DFT results

At the HSE06 level, PbTi2O6 in Pbcn shows a calculated band gap E_g of 3.3 eV.
At the r²SCAN level, scheelite-type yttrium arsenate shows a modulus of elasticity in shear of 77 GPa and a modulus of elasticity of 198 GPa.
According to r²SCAN, CaCd2As2 in P-3m1 has an enthalpy of formation of -0.7 eV/atom.
At the HSE06 level, CaSb2Te4 in R-3m shows a calculated band gap E_g of 1.2 eV.
According to r2SCAN+rVV10, RbLaAg2Sb2 in P-3m1 has a crystal density of 6.25 g/cc, an E_hull (compound itself excluded from the hull) of -14 meV per atom and a cohesive energy per atom of 3.53 eV/atom.
According to r2SCAN+rVV10, a neutral lanthanum-site vacancy (V_La) in LaPdBi in F-43m has a ΔM_tot per vacancy of 0.00 Bohr magnetons.
According to r²SCAN, TiCo2Al5 in I4/mmm has an enthalpy of formation of -0.5 eV/atom.
According to r²SCAN, WCo23Rh24As24 in Pm has a crystal density of 10.25 g/cc, an E_hull (compound itself excluded from the hull) of 136 meV per atom, a cohesive energy per atom of 4.62 eV/atom and an electronic DOS g(E_F) of 0.50 per eV per atom.
At the derived from HSE06, and from the study of doping limits (r2SCAN+rVV10, against HSE06's band edges) level, Ga4SbP3 in Amm2 shows a width of the Fermi-level window between the doping limits of 2.27 eV.
According to HSE06, CuTi4V7O28 in P1 has a calculated smallest valence-to-conduction band separation at the same k-point of 1.95 eV.
At the r²SCAN level, SrZn7O8 in P3m1 shows an enthalpy of formation of -1.7 eV/atom.
At the r²SCAN level, HfRe2 in P6_3/mmc shows a modulus of elasticity in shear of 81 GPa and a modulus of elasticity of 222 GPa.
At the r2SCAN+rVV10 level, K2Bi8Se13 in C2/m shows a modulus of elasticity in shear of 18 GPa and a modulus of elasticity of 46 GPa.
According to r2SCAN+U, a neutral iron-site vacancy (V_Fe) in rhombohedral BFO has a ΔM_tot per vacancy of 4 Bohr magnetons.
According to PBEsol, SrMg2Cd9 in I41/amd (elements: metals) has a lowest energy change on exchanging the positions of two dissimilar atoms of -0.05 eV.
According to r²SCAN, CoAu2O5 (2 0 1) in C2 has a specific surface energy of 0.5 J m-2.
At the r²SCAN level, Ba8PtTi7O24 in P3m1 (no spin) shows a calculated band gap E_g of 2.3 eV.
According to r²SCAN, Co7Al3 (3 1 -2) in C2/m has a work function φ of 4.8 eV.
At the PBEsol level, Sc8Ti9RhB36 in R-3m shows a bulk modulus K of 234 GPa.
According to HSE06+D3, GaAl4Sb5 in Imm2 has a calculated band gap E_g of 1.6 eV. Experiment gives Al0.8Ga0.2Sb (alloy, F-43m) a band gap of 1.49 eV (300 K, cast ingot, p-type 8.6e17 to 2.8e18 cm-3, optical).
At the r²SCAN level, V5Si in Cmmm (remark: the magnetic order is undecided) shows a max. atomic moment of 0.51 Bohr magnetons, a μ_0M of 0.00 T, a magnitude of the spin polarization at the Fermi level of 0.00 % and a min(E_non-FM) − E_FM of -2 meV per magnetic atom.
According to r²SCAN, CaNiIn2 (0 1 0) in Cmcm (no spin) has a specific surface energy of 0.8 J m-2.
According to HSEsol, Cs10As2S8ICl3 in Cm has a mean atomic volume of 40 Å³ per atom.
According to r²SCAN, NbSn (10-11) in P6_3/mmc (remark: perhaps lowered by a distortion) has a specific surface energy of 0.3 J m-2.